The (1 0 1) surface of tetragonal ErB2C2 [#127] was studied in DFT (r2SCAN), where its surface energy equals 1.97 J m⁻².
The (1 0 0) surface of C16 Zr2Ni (spin-unpolarized) was studied in DFT (r2SCAN), where its surface energy equals 1.97 J m⁻².